When SrPt<sub>2</sub>GaSi (P4/nmm) is calculated with DFT-r2SCAN, the magnitude of the Ga quadrupole coupling constant is 9.81 MHz, the position of the highest-frequency peak in the gallium NQR spectrum is 4.90 MHz, the EFG tensor eigenvalue V<sub>zz</sub> for Si is -1.20 ×10²¹ V/m² and the EFG asymmetry parameter η at the Si site is 0.00. We ran DFT-r2SCAN on Ti6OS2 (C2/m) and found that its magnitude of the S quadrupole coupling constant is 3.94 MHz and its position of the highest-frequency peak in the sulfur NQR spectrum is 1.98 MHz. When CaAu<sub>6</sub>Zn (P4/mmm) is calculated with DFT-r2SCAN, the magnitude of the Zn quadrupole coupling constant is 11.0 MHz and the position of the highest-frequency peak in the zinc NQR spectrum is 3.30 MHz. When CsRb<sub>2</sub>Sb<sub>2</sub>Cl<sub>9</sub> (P-3m1) is calculated with r²SCAN+rVV10, the magnitude of the Rb quadrupole coupling constant is 0.666 MHz, the position of the highest-frequency peak in the rubidium NQR spectrum is 0.333 MHz, the EFG tensor eigenvalue V<sub>zz</sub> for Sb is -5.47 ×10²¹ V/m², the EFG asymmetry parameter η at the Sb site is 0.00, the magnitude of the Sb quadrupole coupling constant is 71.8 MHz and the position of the highest-frequency peak in the antimony NQR spectrum is 21.5 MHz. We ran r²SCAN+rVV10 on CsRbSeS (P3m1) and found that its magnitude of the Rb quadrupole coupling constant is 8.89 MHz, its position of the highest-frequency peak in the rubidium NQR spectrum is 4.44 MHz, its EFG tensor eigenvalue V<sub>zz</sub> for Se is 63.5 ×10²¹ V/m², its EFG asymmetry parameter η at the Se site is 0.00, its EFG tensor eigenvalue V<sub>zz</sub> for S is 27.4 ×10²¹ V/m² and its EFG asymmetry parameter η at the S site is 0.00. When Pd6CuGa2 (P42/mnm) is calculated with DFT-r2SCAN, the magnitude of the Ga quadrupole coupling constant is 6.84 MHz and the position of the highest-frequency peak in the gallium NQR spectrum is 3.46 MHz. We ran DFT-r2SCAN on MgNiRh (Imma) and found that its magnitude of the Ni quadrupole coupling constant is 3.69 MHz, its position of the highest-frequency peak in the nickel NQR spectrum is 1.88 MHz, its EFG tensor eigenvalue V<sub>zz</sub> for Rh is -2.51 ×10²¹ V/m² and its EFG asymmetry parameter η at the Rh site is 0.07. We ran r²SCAN+rVV10 on GdNHBr (P6<sub>3</sub>mc) and found that its magnitude of the N quadrupole coupling constant is 2.09 MHz, its position of the highest-frequency peak in the nitrogen NQR spectrum is 1.57 MHz, its EFG tensor eigenvalue V<sub>zz</sub> for H is 3.62 ×10²¹ V/m², its EFG asymmetry parameter η at the H site is 0.00, its magnitude of the H quadrupole coupling constant is 0.250 MHz and its position of the highest-frequency peak in the hydrogen NQR spectrum is 0.188 MHz. When Pd12Cu6Sb (R-3) is calculated with DFT-r2SCAN, the magnitude of the Sb quadrupole coupling constant is 40.6 MHz and the position of the highest-frequency peak in the antimony NQR spectrum is 12.2 MHz. We ran r²SCAN+rVV10 on TlSeS (C2) and found that its magnitude of the S quadrupole coupling constant is 36.0 MHz and its position of the highest-frequency peak in the sulfur NQR spectrum is 19.6 MHz. When Y<sub>10</sub>Al<sub>3</sub>Sb<sub>3</sub> (P-62m) is calculated with DFT-r2SCAN, the magnitude of the Sb quadrupole coupling constant is 133 MHz and the position of the highest-frequency peak in the antimony NQR spectrum is 39.3 MHz. When Rb2Mg2SeS2 (C2/m) is calculated with r²SCAN+rVV10, the magnitude of the Mg quadrupole coupling constant is 3.46 MHz, the position of the highest-frequency peak in the magnesium NQR spectrum is 0.975 MHz, the EFG tensor eigenvalue V<sub>zz</sub> for Se is 12.7 ×10²¹ V/m², the EFG asymmetry parameter η at the Se site is 0.81, the EFG tensor eigenvalue V<sub>zz</sub> for S is -1.94 ×10²¹ V/m² and the EFG asymmetry parameter η at the S site is 0.81. When LaHfFe<sub>10</sub> (Pmmm) is calculated with DFT-r2SCAN, the magnitude of the Hf quadrupole coupling constant is 1998 MHz and the position of the highest-frequency peak in the hafnium NQR spectrum is 427 MHz. We ran DFT-r2SCAN on SrAu<sub>5</sub>Zn<sub>2</sub> (Immm) and found that its magnitude of the Zn quadrupole coupling constant is 15.5 MHz and its position of the highest-frequency peak in the zinc NQR spectrum is 4.57 MHz. When WMnLa₃O₆S₃ (P6₃/m, hexagonal) is calculated with DFT-r2SCAN, the magnitude of the Mn quadrupole coupling constant is 6.71 MHz, the position of the highest-frequency peak in the manganese NQR spectrum is 2.01 MHz, the EFG tensor eigenvalue V<sub>zz</sub> for W is -48.4 ×10²¹ V/m², the EFG asymmetry parameter η at the W site is 0.00, the EFG tensor eigenvalue V<sub>zz</sub> for O is 3.76 ×10²¹ V/m² and the EFG asymmetry parameter η at the O site is 0.85. We ran DFT-r2SCAN on MnZr<sub>2</sub>TiS<sub>6</sub> (R3) and found that its magnitude of the Ti quadrupole coupling constant is 22.9 MHz and its position of the highest-frequency peak in the titanium NQR spectrum is 4.84 MHz. When BaBiZnF7 (P21/c) is calculated with DFT-r2SCAN, the magnitude of the Bi quadrupole coupling constant is 97.7 MHz, the position of the highest-frequency peak in the bismuth NQR spectrum is 15.8 MHz, the EFG tensor eigenvalue V<sub>zz</sub> for Zn is -5.37 ×10²¹ V/m², the EFG asymmetry parameter η at the Zn site is 0.59, the magnitude of the Zn quadrupole coupling constant is 15.8 MHz and the position of the highest-frequency peak in the zinc NQR spectrum is 4.48 MHz. We ran DFT-r2SCAN on Rb2Co2PtS4 (Fmmm) and found that its magnitude of the Co quadrupole coupling constant is 114 MHz, its position of the highest-frequency peak in the cobalt NQR spectrum is 24.1 MHz, its EFG tensor eigenvalue V<sub>zz</sub> for S is 5.80 ×10²¹ V/m², its EFG asymmetry parameter η at the S site is 0.62, its magnitude of the S quadrupole coupling constant is 9.74 MHz and its position of the highest-frequency peak in the sulfur NQR spectrum is 5.17 MHz. We ran DFT-r2SCAN on Ca<sub>3</sub>CoN<sub>3</sub> (P6<sub>3</sub>/m) and found that its magnitude of the Co quadrupole coupling constant is 110 MHz, its position of the highest-frequency peak in the cobalt NQR spectrum is 23.6 MHz, its EFG tensor eigenvalue V<sub>zz</sub> for N is -1.61 ×10²¹ V/m², its EFG asymmetry parameter η at the N site is 0.71, its magnitude of the N quadrupole coupling constant is 0.798 MHz and its position of the highest-frequency peak in the nitrogen NQR spectrum is 0.740 MHz. When Zr<sub>5</sub>Ga<sub>2</sub>Bi (I4/mcm) is calculated with DFT-r2SCAN, the magnitude of the Bi quadrupole coupling constant is 61.2 MHz and the position of the highest-frequency peak in the bismuth NQR spectrum is 10.2 MHz. We ran r²SCAN+rVV10 on C18H20CuN2O4 (P-1) and found that its magnitude of the Cu quadrupole coupling constant is 19.4 MHz and its position of the highest-frequency peak in the copper NQR spectrum is 11.2 MHz. We ran DFT-r2SCAN on Sr<sub>3</sub>GaRhO<sub>6</sub> (R-3c) and found that its magnitude of the O quadrupole coupling constant is 3.97 MHz and its position of the highest-frequency peak in the oxygen NQR spectrum is 1.09 MHz. When RbCuAl(PO<sub>4</sub>)<sub>2</sub> (P2<sub>1</sub>/c) is calculated with r²SCAN+U, the magnitude of the Cu quadrupole coupling constant is 94.7 MHz, the position of the highest-frequency peak in the copper NQR spectrum is 47.4 MHz, the EFG tensor eigenvalue V<sub>zz</sub> for Al is 0.42 ×10²¹ V/m², the EFG asymmetry parameter η at the Al site is 0.60, the magnitude of the Al quadrupole coupling constant is 1.50 MHz and the position of the highest-frequency peak in the aluminum NQR spectrum is 0.424 MHz. When GaTiV<sub>3</sub>Se<sub>8</sub> (R3m) is calculated with DFT-r2SCAN, the magnitude of the Ti quadrupole coupling constant is 4.87 MHz, the position of the highest-frequency peak in the titanium NQR spectrum is 1.04 MHz, the EFG tensor eigenvalue V<sub>zz</sub> for V is 3.09 ×10²¹ V/m², the EFG asymmetry parameter η at the V site is 0.24, the magnitude of the V quadrupole coupling constant is 3.88 MHz and the position of the highest-frequency peak in the vanadium NQR spectrum is 0.827 MHz. When Sc6TaO12 (R-3) is calculated with DFT-r2SCAN, the magnitude of the Ta quadrupole coupling constant is 1554 MHz and the position of the highest-frequency peak in the tantalum NQR spectrum is 333 MHz. When BiZnF5 (C2/c) is calculated with DFT-r2SCAN, the magnitude of the Zn quadrupole coupling constant is 14.3 MHz and the position of the highest-frequency peak in the zinc NQR spectrum is 3.86 MHz. When SrCaCu<sub>4</sub>Ge<sub>2</sub> (P-6m2) is calculated with DFT-r2SCAN, the magnitude of the Ca quadrupole coupling constant is 1.88 MHz, the position of the highest-frequency peak in the calcium NQR spectrum is 0.402 MHz, the EFG tensor eigenvalue V<sub>zz</sub> for Ge is 3.87 ×10²¹ V/m², the EFG asymmetry parameter η at the Ge site is 0.00, the magnitude of the Ge quadrupole coupling constant is 18.3 MHz and the position of the highest-frequency peak in the germanium NQR spectrum is 3.05 MHz. When CaCuO<sub>2</sub> (Cmmm) is calculated with DFT-r2SCAN, the magnitude of the Cu quadrupole coupling constant is 2.99 MHz and the position of the highest-frequency peak in the copper NQR spectrum is 1.49 MHz. When Sr<sub>3</sub>MgGe<sub>2</sub> (Ibam) is calculated with DFT-r2SCAN, the magnitude of the Ge quadrupole coupling constant is 30.3 MHz and the position of the highest-frequency peak in the germanium NQR spectrum is 4.75 MHz. When KMgCo<sub>2</sub>Cl<sub>8</sub> (P-1) is calculated with r²SCAN+U+rVV10, the magnitude of the Mg quadrupole coupling constant is 1.49 MHz, the position of the highest-frequency peak in the magnesium NQR spectrum is 0.415 MHz, the EFG tensor eigenvalue V<sub>zz</sub> for Co is -5.64 ×10²¹ V/m², the EFG asymmetry parameter η at the Co site is 0.06, the magnitude of the Co quadrupole coupling constant is 57.3 MHz and the position of the highest-frequency peak in the cobalt NQR spectrum is 12.3 MHz. We ran DFT-r2SCAN on KNaNbOF5 (P4/nmm) and found that its magnitude of the Na quadrupole coupling constant is 1.68 MHz, its position of the highest-frequency peak in the sodium NQR spectrum is 0.839 MHz, its EFG tensor eigenvalue V<sub>zz</sub> for Nb is -11.4 ×10²¹ V/m², its EFG asymmetry parameter η at the Nb site is 0.00, its magnitude of the Nb quadrupole coupling constant is 88.0 MHz and its position of the highest-frequency peak in the niobium NQR spectrum is 14.7 MHz. We ran DFT-r2SCAN on SrZnSbH (P4/nmm) and found that its magnitude of the Zn quadrupole coupling constant is 3.95 MHz, its position of the highest-frequency peak in the zinc NQR spectrum is 1.19 MHz, its EFG tensor eigenvalue V<sub>zz</sub> for Sb is 0.97 ×10²¹ V/m², its EFG asymmetry parameter η at the Sb site is 0.00, its magnitude of the Sb quadrupole coupling constant is 12.7 MHz and its position of the highest-frequency peak in the antimony NQR spectrum is 3.81 MHz.